DFT results

Task: estimate the PET-OMAD-S (machine-learned potential) result for YSc$_{2}$In$_{2}$N$_{5}$ [Amm2, no. 38].
Answer: G$_{H}$ 111.2 GPa, Young's modulus E in the Hill approximation 275.8 GPa, frequency of the highest optical mode at Γ in the computed cell 605.7 1/cm, configurational energy (I4mm ordering taken as zero) -0.248 meV per atom, ν (Hill average) 0.240 and longitudinal sound speed in the polycrystalline material 7.130 km s⁻¹

Q: What does PW91 give for Hf$_{2}$V [P$\bar{3}$m1, no. 164] (+2% biaxial strain in the (0001) plane, other dimensions held)?
A: The DOS near E$_{F}$ (about ±0.2 eV) is 1.048 states/eV per atom.

Q: What does SCAN give for AgO$_{4}$I [I$\bar{4}$2m, no. 121]?
A: The computed bandgap is 0.27 eV.
Experiment gives AgO4I (I41/a) a band gap of 1.69 eV (direct).

Q: What does PBE+D3(BJ) give for InAlTe$_{3}$ [Cm, no. 8]?
A: The ρ$_{calc}$ is 6.005 g/cc, the mean nearest-neighbor separation is 2.772 Å, the lattice constant a is 7.159 Å, the unit-cell parameter b is 4.109 Å, the c is 9.862 Å and the lattice parameter β (conventional cell) is 90.15 deg.

Q: What does DFT-r2SCAN give for AgCu$_{2}$Ga [P4/mmm, no. 123]?
A: The E$_{form}$ is 0.00 eV/atom.

Task: estimate the DFT-PBEsol result for Sc$_{4}$Y$_{3}$N$_{7}$ [C2/m, no. 12] (on the lattice of Sc4In3N7).
Answer: DOS near E$_{F}$ (about ±0.4 eV) 0.053 states/eV per atom

Task: estimate the DFT-PBEsol result for MnFe$_{2}$Pd$_{4}$Pt$_{5}$ [Pmm2, no. 25].
Answer: d$_{max}$ from Pd to its first coordination shell 2.744 Å

Task: estimate the DFT-PBEsol result for Tl$_{3}$BrI$_{2}$ [P4/mmm, no. 123].
Answer: G$_{H}$ 9.96 GPa, Young's modulus E in the Hill approximation 26.28 GPa, C11 41.77 GPa, C12 15.64 GPa and C13 15.55 GPa